PBEsol predicts that Ni15Al4Ge (P4/mmm) (under +0.75% shear between [110] and [001]) (remark: doubtful) has a DOS within ~0.4 eV of E_F of 0.813 states/eV per atom and a spin polarization around the Fermi energy of -24.14 %.
rev-vdW-DF2 predicts that ZrMo3S8 (Pmm2) (under biaxial strain of +2.4% in the (010) plane, other dimensions fixed) (remark: doubtful: the average over energy may be far from the value at the Fermi level itself, and can even change the other way) has a DOS within ~0.4 eV of E_F of 0.313 states/eV per atom.
PBE predicts that ordered Sn0.75Si0.25S2 (Pmmm) has a DOS within ~0.4 eV of E_F of 0.150 states/eV per atom.
PBEsol predicts that HfZrNb2O8 (Pmm2) ((001) plane strained biaxially by -1%) (remark: doubtful: the average over energy may be far from the value at the Fermi level itself, and can even change the other way) has a DOS within ~0.4 eV of E_F of 0.468 states/eV per atom.